{"formula": "gaseous Mo(PhEt)(CO)3", "case": "name: tricarbonyl(ethylbenzene)molybdenum", "xc": "G0W0@ωB97X-D3(BJ)//ωB97X-D3(BJ)", "remark": "not checked against measurements", "binding energy of occupied level 7 counted down from the HOMO, degenerate levels counted once [eV]": 13.2, "binding energy of occupied level 8 counted down from the HOMO, degenerate levels counted once [eV]": 13.6, "binding energy of occupied level 9 counted down from the HOMO, degenerate levels counted once [eV]": 13.6, "binding energy of occupied level 10 counted down from the HOMO, degenerate levels counted once [eV]": 14.2, "binding energy of occupied level 11 counted down from the HOMO, degenerate levels counted once [eV]": 14.4, "binding energy of occupied level 12 counted down from the HOMO, degenerate levels counted once [eV]": 14.7}
{"formula": "gaseous AgO", "case": "name: silver monoxide", "xc": "G0W0@ωB97X-D3(BJ)//ωB97X-D3(BJ)", "remark": "not checked against measurements", "binding energy of occupied level 7 counted down from the HOMO, degenerate levels counted once [eV]": 25.1, "binding energy of occupied level 8 counted down from the HOMO, degenerate levels counted once [eV]": 27.5}
{"formula": "gaseous Pt(OAc)2", "case": "name: bis(acetato)platinum", "xc": "G0W0@ωB97X-D3(BJ)//ωB97X-D3(BJ)", "remark": "not checked against measurements", "binding energy of occupied level 7 counted down from the HOMO, degenerate levels counted once [eV]": 12.0, "binding energy of occupied level 8 counted down from the HOMO, degenerate levels counted once [eV]": 12.3, "binding energy of occupied level 9 counted down from the HOMO, degenerate levels counted once [eV]": 12.7, "binding energy of occupied level 10 counted down from the HOMO, degenerate levels counted once [eV]": 13.5, "binding energy of occupied level 11 counted down from the HOMO, degenerate levels counted once [eV]": 14.4, "binding energy of occupied level 12 counted down from the HOMO, degenerate levels counted once [eV]": 14.8}
{"formula": "gaseous Y(EtCp)2", "case": "name: bis(ethylcyclopentadienyl)yttrium", "xc": "G0W0@ωB97X-D3(BJ)//ωB97X-D3(BJ)", "remark": "not checked against measurements", "binding energy of occupied level 7 counted down from the HOMO, degenerate levels counted once [eV]": 12.6, "binding energy of occupied level 8 counted down from the HOMO, degenerate levels counted once [eV]": 13.1, "binding energy of occupied level 9 counted down from the HOMO, degenerate levels counted once [eV]": 13.4, "binding energy of occupied level 10 counted down from the HOMO, degenerate levels counted once [eV]": 13.5, "binding energy of occupied level 11 counted down from the HOMO, degenerate levels counted once [eV]": 13.6, "binding energy of occupied level 12 counted down from the HOMO, degenerate levels counted once [eV]": 14.5}
{"formula": "gaseous Mn(CF3)(CO)4", "case": "name: tetracarbonyl(trifluoromethyl)manganese", "xc": "G0W0@ωB97X-D3(BJ)//ωB97X-D3(BJ)", "remark": "not checked against measurements", "binding energy of occupied level 7 counted down from the HOMO, degenerate levels counted once [eV]": 15.2, "binding energy of occupied level 8 counted down from the HOMO, degenerate levels counted once [eV]": 15.3, "binding energy of occupied level 9 counted down from the HOMO, degenerate levels counted once [eV]": 16.2, "binding energy of occupied level 10 counted down from the HOMO, degenerate levels counted once [eV]": 16.2, "binding energy of occupied level 11 counted down from the HOMO, degenerate levels counted once [eV]": 16.6, "binding energy of occupied level 12 counted down from the HOMO, degenerate levels counted once [eV]": 17.0}
{"formula": "gaseous Hf(SH)", "case": "name: (sulfanyl)hafnium", "xc": "G0W0@ωB97X-D3(BJ)//ωB97X-D3(BJ)", "remark": "not checked against measurements", "binding energy of occupied level 7 counted down from the HOMO, degenerate levels counted once [eV]": 21.9}
{"formula": "gaseous LaCl2Br", "case": "name: bromodichlorolanthanum", "xc": "G0W0@ωB97X-D3(BJ)//ωB97X-D3(BJ)", "remark": "not checked against measurements", "binding energy of occupied level 7 counted down from the HOMO, degenerate levels counted once [eV]": 22.8, "binding energy of occupied level 8 counted down from the HOMO, degenerate levels counted once [eV]": 23.3, "binding energy of occupied level 9 counted down from the HOMO, degenerate levels counted once [eV]": 23.8, "binding energy of occupied level 10 counted down from the HOMO, degenerate levels counted once [eV]": 27.6, "binding energy of occupied level 11 counted down from the HOMO, degenerate levels counted once [eV]": 27.7}
{"formula": "gaseous MoMe(CO)3", "case": "name: tricarbonyl(methyl)molybdenum", "xc": "G0W0@ωB97X-D3(BJ)//ωB97X-D3(BJ)", "remark": "not checked against measurements", "binding energy of occupied level 7 counted down from the HOMO, degenerate levels counted once [eV]": 14.9, "binding energy of occupied level 8 counted down from the HOMO, degenerate levels counted once [eV]": 15.3, "binding energy of occupied level 9 counted down from the HOMO, degenerate levels counted once [eV]": 15.7, "binding energy of occupied level 10 counted down from the HOMO, degenerate levels counted once [eV]": 15.9, "binding energy of occupied level 11 counted down from the HOMO, degenerate levels counted once [eV]": 18.6, "binding energy of occupied level 12 counted down from the HOMO, degenerate levels counted once [eV]": 18.9}